Simulation summary

rev-vdW-DF2 predicts that monoclinic Hf₂ZrTiSe₈ (P2) (biaxial ε_∥ = +1.6%, (100) plane) has a strain energy per atom of 4.513 meV atom⁻¹ and a mean in-plane stress (negative in compression) of 1.962 GPa.
HSEsol gives trigonal V₂Ni₁₂Si₇ (P3̄) (constrained to the Hf₂Ni₁₂Si₇ lattice) a theoretical band-gap energy of 0.00 eV.
In experiments on LiZnAs (F-43m), the band gap is 1.5 eV (direct). HSE06 predicts that LiZnAs (P63mc) has a theoretical minimum vertical band gap of 1.406 eV.
PBEsol predicts that SrCaIrGaO6 (Cm) (+1% uniaxial strain along [001]) has a cell volume per atom of 11.6 Å3/atom.
r2SCAN gives tetragonal Ta₂Al (I4/mmm) a cell volume per atom of 17.3 Å3/atom.
rev-vdW-DF2 predicts that orthorhombic diindium pentatelluride (Cmc2₁) has a conduction-band effective mass of 0.26 m_0.
r2SCAN predicts that cubic CsBi₂ (Fd3̄m) has a bulk modulus of 31 GPa.
HSE06+D3(BJ) gives C2N2O3 (Pnma) a theoretical band-gap energy of 5.00 eV.
r2SCAN gives tetragonal calcium stannate (P4/mbm) (constrained to the CaZrO₃ lattice) a conduction-band effective mass of 0.29 m_0.
PET-OMat-S (machine-learned potential) predicts that CdAl4P4Te (R3m) (remark: without LO-TO splitting) has a highest-frequency Γ mode without LO–TO splitting of 436 cm-1.
r2SCAN predicts that trigonal SrIr₂O₆ (P3̄1m) has a unit cell dimension a of 5.305 angstrom, a c of 5.200 angstrom, a density ρ of 7.442 g/cm^3, a ⟨d_NN⟩ of 2.030 angstrom, a shortest O–neighbor distance in the first coordination shell of 1.967 angstrom and a maximum distance from O to its first-shell neighbors of 1.967 angstrom.
r2SCAN predicts that monoclinic Sc₄Ni₆SnGe₃ (Pm) (at p = 1.5 GPa) has a maximum distance from Sc to its first-shell neighbors of 3.108 angstrom and a ΔV/V of -1.151 %.